| Formula | System | Functional | Remark | Mean length of the stretching bonds [Å] |
|---|---|---|---|---|
| α-cristobalite SiO2(101) with a single-silanol density of 4.9 nm⁻² | band of the symmetric C-H stretch of CH2 bonded to two C (mixed with the C-H stretch of CH2 bonded to two C; one mode per cell) at the reacting site after the step O-H* + Ir(MeCp)(chd) → O-Ir(chd)* + MeCpH (chd = 1,3-cyclohexadiene), supercell cross-section 1.6 nm² | rev-vdW-DF2 | the product may have lower forms | 1.107 |